Simulation summary

Calculations on Ca3VN3 [Cmcm] with DFT-PBE yield a magnetic moment per atom of 0.00 μ_B/atom.

Calculations on ZrMoGe [Pnma] with DFT-r2SCAN yield a V/N of 17.5 A^3/atom.

Calculations on KVO3 [Pbcm] with r²SCAN+rVV10 yield a magnetic moment per atom of 0.00 μ_B/atom.

Calculations on Li15Lu16AuO32 [Pmm2] with DFT-HSE06 yield a mass density of 7.66 g/cm^3 and an energy relative to competing phases of 36 meV per atom.

With DFT-r2SCAN, we obtain for Zr2Co3Os [R-3m] a magnetic moment per atom of 0.66 μ_B/atom.

With DFT-r2SCAN, we obtain for CsLi2BP2 [I4/mmm] a mass density of 2.71 g/cm^3, an energy relative to competing phases of 58 meV per atom and an E_coh of 3.40 eV per atom.

Calculations on KNd2CuS4 [Cmcm] with r²SCANh yield a formation energy per atom of -1.95 eV per atom.

Calculations on KLiAlF5 [C2/c] with DFT-PBE yield a mass density of 2.58 g/cm^3, an energy relative to competing phases of -1 meV per atom and an E_coh of 4.73 eV per atom.